r2SCAN predicts that Ni4NbP2 [P42/mnm] has an energy of formation of -0.66 eV per atom.
PBEsol gives a (010) surface slab of Pt3CoFe2 (film thickness ca. 11 Å, Miller indices {110} in the underlying tetragonal lattice, Mn substitution at the outermost Fe positions) a density of states within about 0.2 eV of the Fermi level of 0.942 states/eV per atom, a spin polarisation near the Fermi level of -50.67 % and a largest spin moment on one atom of 4.007 μB.